{"compound": "BiMn2Sb", "space_group": "#62", "system": "double counting: fixed, kelvin: 600", "method": "r²SCAN+DMFT at 600 K with a fixed double counting", "magnetic ions' share of the states at the poorer edge of the gap by DMFT, taken as 0 if there is no gap or a wide band sets it [%]": 0.00}
{"compound": "Tl2Nb2O7", "space_group": "Fd-3m", "system": "(210) surface", "method": "r²SCAN", "remark": "perhaps lowered by a distortion", "surface energy [J/m²]": 0.69}
{"compound": "FeO4Ru", "space_group": "#109", "method": "r²SCAN", "largest altermagnetic splitting [eV]": 0.67, "mean altermagnetic splitting [eV]": 0.130, "lead of the best altermagnetic order over the best other [meV per magnetic atom]": 46.8}
{"compound": "LaNb2O6", "space_group": "Pnma", "method": "r²SCAN", "density [g/cm³]": 5.91, "energy above competing phases [meV/atom]": 21, "cohesive energy [eV/atom]": 6.95, "states at Fermi level [per eV per atom]": 0.25}
{"compound": "TiFeAl", "space_group": "Cmcm", "system": "(010) surface", "method": "PBEsol", "work function [eV]": 4.31}
{"compound": "CuF2O3W", "space_group": "#11", "method": "r²SCAN+U+rVV10", "bulk modulus [GPa]": 92}
{"compound": "barite (BaO4S)", "method": "r²SCAN", "magnetic moment [μB per atom]": 0.00}
{"compound": "NaPRa(100) surface", "space_group": "#62", "method": "r²SCAN", "surface energy [J/m²]": 0.51}